Computed values

- monoclinic HfO2 [P21/c], Mg on Hf's site next to Nb on Hf's site, charge -2, spin 1/2, about C1 symmetry, nucleus: Hf with 7 O at 2.05 to 2.25 Å, 3.39 Å from the atom with the most spin: HSE06 (remark: hardly checked against measurements for such a metal; the isotropic part lacks core polarization) A_iso(¹⁷⁷Hf) 5.26 MHz, ¹⁷⁷Hf anisotropic hyperfine parameter b (A∥ = a + 2b) 0.53 MHz
- amorphous 4:1:1 indium-gallium-zinc oxide, In atom (bonded to 5 O; 3.82 Å from the defect) at an O vacancy holding one H (charge +1; as H on metal; the missing O was bonded to 4 In; nearest metals In at 2.1 Å, In at 2.2 Å, In at 2.3 Å, In at 2.8 Å and In at 3.8 Å): HSE06 on r2SCAN geometries (remark: such values missed their lab check, which had only other elements; a learned potential made the glass) indium-115 quadrupolar coupling C_Q 283 MHz
- dissociation of adsorbed Al(N(CH3)2)Cl into adsorbed Al(N(CH3)2) and adsorbed Cl on the Al-terminated NiAl(100) surface: optB88-vdW//rev-vdW-DF2 (remark: this method puts whole depositions too far uphill) ΔE_rxn (species adsorbed separately) 0.01 eV
- reaction H2* + Cl* → HCl* + H* on Al-terminated Al3Ti(110) precovered with 11.4 Cl per nm², 1.4 nm² cell: rev-vdW-DF2 (remark: this method missed its lab check on clean surfaces' barriers; the surface itself rearranges; the layer rearranges into a lower form than its reference; an adsorbed state may be short-lived; the layer has a lower arrangement that the search missed; the barrier may be far too high, as the path may not begin at the reactant's lowest pose; the layer rearranges into a higher form than its reference, and a lower one may exist; may include a further rebuilding of the surface; a lower path, on which other bonds change too, may exist; a lower path may have been missed) transition-state energy relative to the separately adsorbed products 2.33 eV
- bare TiN(100), O atom (bonded to Mo, and to Ti of the surface) of intact adsorbed MoOCl4, coverage 0.86 per nm²: r2SCAN+rVV10 (remark: partly dissociated, with a bond stretched by over 18%; may be in another magnetic state) bond distance R(O–Mo) 2.00 Å, r(O_ads–Ti_surf) 1.75 Å, height above the topmost non-hydrogen atom of the adsorbate-free surface 2.0 Å
- 4H-silicon carbide, nearest-neighbor Al(Si)–Be(Si) pair, in its lowest form at each charge: HSE06 (remark: the spin is unsure; not checked against measurements) P_min (q = 0), lowest principal value of the elastic dipole tensor Pij (P > 0 for expansion) -0.4 eV, intermediate eigenvalue of the elastic dipole tensor in charge state 0 (positive for lattice expansion) 6.2 eV, P1 in the 0 charge state (elastic dipole principal values ordered P1 ≥ P2 ≥ P3, positive for dilatation of the crystal) 7.7 eV
- wurtzite AlN with Fe on 25% of the cation sites, stress-free, one quasi-random Al36Fe12N48 cell, single domain: r²SCAN (remark: the same calculation in r2SCAN+rVV10 missed its lab check; an electronic state is unsure) piezoelectric modulus d33 5.5 pm/V, piezoelectric modulus d31 -2.3 pm/V, piezoelectric modulus d15 -2.2 pm/V, d33,f (clamped film, along c) 3.89 pm/V
- amorphous In-Ga-O with In:Ga = 1:5, Ga atom (neighbours O at 1.90, 1.90, 1.91, 1.99 and 2.09 Å; nearest metal Ga at 2.92 Å; 4.23 Å from the defect) at an O vacancy holding one H (charge 0; as H on metal; the missing O was bonded to 4 Ga; nearest metals Ga at 1.9 Å, Ga at 2.1 Å, Ga at 2.5 Å, Ga at 2.5 Å and Ga at 2.6 Å): HSE06 on r2SCAN geometries (remark: a learned potential made the glass; it may ionize in a larger cell; this form is never the stable one in HSE06) s-channel spin population in the atom's projector augmented-wave sphere 0.010 electrons, p-orbital spin population in the atom's PAW sphere 0.006 electrons, l = 2 spin population in the atom's PAW augmentation sphere 0.001 electrons
- surface reaction SiHCl3* → SiCl3* + H* on the (111) face of NiSi with mixed Ni–Si termination and 1.9 preadsorbed OCH(CH3)CH2N(CH3)2 per nm², 1.54 nm² cell, dmap: 1-dimethylamino-2-propoxide: r2SCAN+rVV10//rev-vdW-DF2 (remark: the same calculation in rev-vdW-DF2 missed its lab check on clean surfaces' barriers; the layer has a lower arrangement that the search missed; the barrier may be too low, as DFT didn't follow the whole path) barrier height from the adsorbed reactant to the transition state 0.45 eV, transition-state energy referenced to the vapour-phase reactant 0.04 eV
- carbon (C) [Fd-3m], nearest-neighbor Ge(C)–V(C) pair, charge 0, spin 1, about D3d symmetry, nucleus: Ge with 6 C at 2.02 to 2.03 Å, part of the defect, 2.02 Å from the atom with the most spin: DD-PBE0 on HSE06 geometries (remark: the isotropic part lacks core polarization) a_iso(⁷³Ge) 49.4 MHz, ⁷³Ge dipolar hyperfine constant T (A∥ = a_iso + 2T) -0.85 MHz
- polar o-HfO2 co-doped on the cation sublattice with La (6.25%) and Ta (6.25%), (001) film at 0% biaxial strain, one quasi-random Hf28La2Ta2O64 cell, uniform polarization reversal with the polar and spacer layers swapping roles: LDA (remark: the same calculation in r2SCAN+rVV10 missed its lab check; real films switch at far lower fields) intrinsic switching field from the maximum slope of the energy path, forward 12.8 MV/cm, intrinsic switching field from the maximum slope of the energy path, backward 12.8 MV/cm
- conversion of Al(CH3CH(CH2)CH3)3* and RuCl2(CO)3* into Al(CH3CH(CH2)CH3)3Cl* and RuCl(CO)3* on aluminum/ruthenium-terminated RuAl(110): RPBE//rev-vdW-DF2 (remark: close to its periodic image, so may depend on the cell's size; a much lower path may exist; only an estimate, as no saddle converged) reaction barrier referenced to the separately adsorbed reactants 2.90 eV